{"compound": "La6Sn2ON", "space_group": "Fm-3m", "method": "r2SCAN+rVV10", "mean atomic volume [Å3/atom]": 25.9}
{"compound": "RuIrB2", "space_group": "P-6m2", "method": "r2SCAN meta-GGA", "remark": "metallic, and in good metals electrons carry most of the heat", "B/G": 2.70, "vl [km/s]": 6.22, "sound velocity vT (shear mode) [km/s]": 3.09, "average speed of sound [km/s]": 3.47, "characteristic Debye temperature Θ [K]": 474, "minimum phonon thermal conductivity [W/m·K]": 1.5}
{"compound": "LaMnSe3", "space_group": "P21/c", "method": "r2SCAN+rVV10", "B/G": 2.31, "vl [km/s]": 3.70, "sound velocity vT (shear mode) [km/s]": 1.94, "average speed of sound [km/s]": 2.17, "characteristic Debye temperature Θ [K]": 217, "minimum phonon thermal conductivity [W/m·K]": 0.47}
{"compound": "TiRu6Si5", "space_group": "Cmmm", "method": "r2SCAN meta-GGA", "G [GPa]": 120, "Young's modulus E [GPa]": 313, "lateral contraction ratio ν": 0.31, "density ρ [g cm⁻³]": 8.71, "bulk modulus of elasticity [GPa]": 275, "universal anisotropy index A^U": 0.60}
{"compound": "CuGa5Te8", "space_group": "C2", "method": "r2SCAN+rVV10", "G [GPa]": 23.2, "Young's modulus E [GPa]": 57.9, "lateral contraction ratio ν": 0.25, "density ρ [g cm⁻³]": 5.72, "bulk modulus of elasticity [GPa]": 38.1, "universal anisotropy index A^U": 0.68}
{"compound": "Sc6NiRh", "space_group": "I4/mmm", "method": "r2SCAN meta-GGA", "width of the photon-energy range with hyperbolic dispersion [eV]": 0.00, "average interband ε₂ between 800 and 2500 nm": 32}
{"compound": "CrVO4-type TiPO4", "method": "r2SCAN+U", "electron effective mass mn* (density of states) [m0]": 4.1, "CB effective density of states at 300 K [cm^-3]": 2e+20, "ΔE to next CB (same spin) [eV]": 0.00, "effective mass of a hole (m*h) [m0]": 9.9, "hole density-of-states effective mass [m0]": 20, "effective density of states in the valence band at 300 K [cm^-3]": 2.2e+21}
{"compound": "CoNi15Zn4", "space_group": "P4/mmm", "method": "r2SCAN meta-GGA", "local magnetic moment on Co [μB]": 2.16}
{"compound": "ThCoSiC", "space_group": "P4/nmm", "method": "r2SCAN meta-GGA", "unscreened plasma frequency [eV]": 4.00, "rms Fermi velocity ⟨v_F²⟩^(1/2) [×10⁵ m/s]": 4.76, "ρ0λ product [×10⁻¹⁶ Ω m²]": 14.9, "ωp,min [eV]": 3.30, "largest intraband plasma frequency [eV]": 5.12, "best-axis ρλ [×10⁻¹⁶ Ω m²]": 9.32}
{"compound": "SrLaIrO6", "space_group": "P-31c", "method": "r2SCAN meta-GGA", "unsigned quadrupole coupling constant (QCC) of La [MHz]": 60.6, "highest zero-field quadrupole resonance frequency of the La nuclei [MHz]": 13.0, "oxygen electric field gradient (Vzz) [×10²¹ V/m²]": 5.92, "quadrupole asymmetry parameter for oxygen": 0.46, "unsigned quadrupole coupling constant (QCC) of O [MHz]": 3.67, "highest zero-field quadrupole resonance frequency of the O nuclei [MHz]": 1.06}
{"compound": "Rb3Tl2Br9", "space_group": "P-3m1", "method": "r2SCAN+rVV10", "electron effective mass m* [m0]": 0.17}
{"compound": "KAgMn2Br6", "space_group": "C2/c", "method": "r2SCAN+U+rVV10", "average Bader volume of K [Å^3]": 21.0, "average Bader volume of Ag [Å^3]": 24.4, "average Bader volume of Mn [Å^3]": 15.3, "average Bader volume of Br [Å^3]": 39.7}